{"compound": "monoclinic ZrO2", "system": "As incorporated on the Zr sublattice (As_Zr), net spin 1 μB at charge -2 and 0 μB at charge -3", "method": "HSE06 hybrid DFT", "remark": "one charge is never the lowest (negative U); the same atoms are lower as another defect; such energies were too low in their lab check", "vertical absorption energy for exciting an electron from the defect at charge -3 to the conduction band [eV]": 1.59}
{"compound": "zinc-blende GaAs", "system": "Zn incorporated on the Ga sublattice complexed with an As monovacancy (Zn_Ga–V_As), net spin 0 μB at charge 0 and 1 μB at charge -1, in a metastable form at charge 0", "method": "DD-r²SCAN", "remark": "one charge is never the lowest (negative U); such values missed their lab check", "vertical absorption energy for exciting an electron from the defect at charge -1 to the conduction band [eV]": 0.69, "E_em^vert (h⁺ capture, initial q = -1) [eV]": 0.66}